Q: What does r2SCAN-D4//ωB97X-D3(BJ) give for dissociative ionization of gas-phase CClBr3 by electron impact to give CClBr2⁺ + Br + 2e⁻?
A: The thermochemical threshold Eth(0 K) is 9.96 eV.

Task: estimate the ωB97M-V//ωB97X-D3(BJ) result for the EI fragmentation of gaseous Si(OH) to Si⁺ (Si(OH) + e⁻ → Si⁺ + OH + 2e⁻) (remark: not checked against measurements).
Answer: thermochemical threshold Eth(0 K) 12.99 eV

Q: What does CCSD(T)//ωB97X-D3(BJ) give for the gas-phase dissociative ionization e⁻ + La(OMe) → La⁺ + OCH3 + 2 e⁻ (remark: not checked against measurements; an atom's spin-orbit lowering may be too small)?
A: The thermochemical threshold Eth(0 K) is 10.72 eV.

Task: estimate the B2GP-PLYP-D3(BJ)//ωB97X-D3(BJ) result for the gas-phase ion-pair dissociation e⁻ + SiClBrI → SiBrI⁺ + Cl⁻ + e⁻ (remark: not checked against measurements).
Answer: thermochemical threshold Eth(0 K) 8.24 eV

Q: What does CCSD(T)//ωB97X-D3(BJ) give for the gas-phase dissociative electron attachment e⁻ + TaF5 → TaF4 + F⁻ (remark: not checked against measurements)?
A: The thermochemical threshold Eth(0 K) is 2.67 eV.

Task: estimate the r2SCAN-D4//ωB97X-D3(BJ) result for the gas-phase dissociative ionization e⁻ + SCl2 → SCl + Cl⁺ + 2 e⁻ (remark: not checked against measurements).
Answer: thermochemical threshold Eth(0 K) 15.62 eV

Q: What does PBE0-D3(BJ)//ωB97X-D3(BJ) give for the gas-phase dissociative ionization e⁻ + CoOF → CoF⁺ + O + 2 e⁻ (remark: not checked against measurements)?
A: The thermochemical threshold Eth(0 K) is 13.01 eV.

Q: What does PBE0-D3(BJ)//ωB97X-D3(BJ) give for gas-phase dissociative attachment (e + Mo(CO)5(PF3) → PF3⁻ + Mo(CO)5) (remark: not checked against measurements)?
A: The thermochemical threshold Eth(0 K) is 1.86 eV.